Compound & Functional & Remark & Segregation energy from its most stable site in bulk Ir (negative if bound) [eV] \\
\hline
Re diffusion along the Σ5 (210)[001] symmetric tilt grain boundary in fcc Ir & PBEsol & the same calculation in r2SCAN missed its lab check; not relaxed in its magnetic state & -0.07 \\